trigonal CsRbTiF6 [P312] by r2SCAN shifted to the HSE06 gap -> refractive index at 589 nm (E ⊥ c) 1.44, nc(589 nm) 1.43
SrGaNbO5 [C2/c] by DFT-r2SCAN -> occupation n_4s per Ga atom 0.5, VBM-referenced center of mass of the occupied Ga 4s partial DOS -5.36 eV, occupation n_4p per Ga atom 0.8, VBM-referenced center of mass of the occupied Ga 4p partial DOS -3.08 eV, occupation n_4d per Nb atom 2.5, VBM-referenced center of mass of the occupied Nb 4d partial DOS -3.38 eV
rhombohedral Ba4US6 [R-3c] by r2SCAN+rVV10 -> average partial charge on barium by Bader partitioning 1.48 e, average partial charge on uranium by Bader partitioning 2.05 e, average partial charge on sulfur by Bader partitioning -1.33 e
monoclinic La6As5S [C2/m] by r2SCAN+rVV10 -> bulk modulus 74 GPa
Ca2In9Sn [P4/mmm] by DFT-r2SCAN -> DOS at EF with SOC 0.40 per eV per atom
monoclinic Sr3Pt2O6 [C2/c] by r2SCAN shifted to the HSE06 gap -> static refractive index n(0) 2.15, ion-clamped dielectric constant 4.60, RI at 589 nm 2.21, long-wavelength birefringence 0.162, optical anisotropy Δn (589 nm) 0.186, Abbe number 24
MgPd4Au3 [I4/mmm] by DFT-r2SCAN -> real relative permittivity (n² − k²) at 633 nm -7.0, absorptive part ε2 of the complex permittivity for 633 nm light 16
monoclinic C7H6S4 [P2_1/c] by r2SCAN+rVV10 -> VB1–VB2 splitting 0.00 eV
monoclinic Li2FeCr(PO4)2 [P2_1/m] by DFT-HSE06 -> computed bandgap energy 3.5 eV
La2ScIn2 [P4/mbm] by DFT-r2SCAN -> first-neighbor distance r(In–In) 3.03 angstrom, Sc–In nearest-neighbor distance 3.15 angstrom, La–In nearest-neighbor distance 3.31 angstrom
Sr2PdPtAl4 [Amm2] by DFT-r2SCAN -> unscreened Drude ħω_p 4.24 eV, lowest principal unscreened plasma frequency 3.45 eV, lowest bulk plasmon energy 12.69 eV, −ε1/ε2 at 633 nm 0.56, αs (opaque sample) 41 %, visible transmittance T_vis at a film thickness of 10 nm 45 %
orthorhombic Hf2ZrSnN [Cmcm] by DFT-r2SCAN -> average Bader volume of Hf 16.1 Å³, average Bader volume of Zr 16.0 Å³, average Bader volume of Sn 28.4 Å³, average Bader volume of N 12.3 Å³
triclinic C15H9F5N2O [P-1] by r2SCAN+rVV10 -> E_above_hull 407 meV/atom, cohesive energy Ec 5.10 eV atom⁻¹, mass per unit volume 1.76 g/cm³
tetragonal Nb4FeSi [P4/mcc] by DFT-r2SCAN -> DOS at the Fermi level 0.91 per eV per atom
C17H19ClN2O3 [C2] by r2SCAN+rVV10 -> electron DOS mass mde 8.7 m_0, Nc at 300 K 6.4e+20 cm^-3, energy separation between the two lowest conduction bands 0.49 eV, effective mass (holes) 12 m_0, density of states effective mass of holes 12 m_0, 300 K effective density of valence-band states NV 1.1e+21 cm^-3
trigonal RbCr(SO4)2 [P-3] by r2SCAN+U -> average Bader volume of Rb 26.3 Å³, average Bader volume of Cr 7.7 Å³, average Bader volume of S 3.5 Å³, average Bader volume of O 15.2 Å³
monoclinic Nb3Te2 [P2_1/m] by DFT-r2SCAN -> mean imaginary dielectric constant ε₂ due to interband transitions at wavelengths of 800 to 2500 nm 30
tetragonal Sc2IrPd3Ge4 [P-4m2] by DFT-r2SCAN -> 3d-projected local density of states at the Fermi level per eV per scandium atom 1.04, 4d-projected local density of states at the Fermi level per eV per palladium atom 0.18, 5d-projected local density of states at the Fermi level per eV per iridium atom 0.40, 4s-projected local density of states at the Fermi level per eV per germanium atom 0.054, 4p-projected local density of states at the Fermi level per eV per germanium atom 0.34
tetragonal Ag2BeCl4 [I-42m] by r2SCAN with spin–orbit coupling -> spin-splitting energy ΔE (VB) 18 meV, VB spin-splitting coefficient α 0.28 eV Å, conduction-band spin splitting Δc 0.00 meV
α-dibismuth trimolybdenum dodecaoxide by DFT-r2SCAN -> Pugh's ratio B/G 1.84, compressional wave velocity 3.82 km s⁻¹, S-wave velocity VS 2.14 km s⁻¹, Debye-averaged speed of sound 2.39 km s⁻¹, θD 294 K, glass limit of κ_lat 0.77 W/(m K)
tetragonal Ti8FeZn3 [P4/mmm] by DFT-r2SCAN -> real relative permittivity (n² − k²) at 633 nm -0.59, absorptive part ε2 of the complex permittivity for 633 nm light 31
triclinic C24H14O4 [P-1] by r2SCAN+rVV10 -> hole effective mass at 4° from [110] 5.3 m_0, hole effective mass at 17° from [1−10] 15 m_0, valence-band hole effective mass at an angle of 15° to the reciprocal axis c* 32 m_0
monoclinic LiYMg2S4 [P2/m] by DFT-r2SCAN -> average partial charge on lithium by Bader partitioning 0.91 e, average partial charge on yttrium by Bader partitioning 2.03 e, average partial charge on magnesium by Bader partitioning 1.71 e, average partial charge on sulfur by Bader partitioning -1.59 e
tetragonal KCO [I4/mmm] by DFT-r2SCAN -> VB1–VB2 splitting 0.00 eV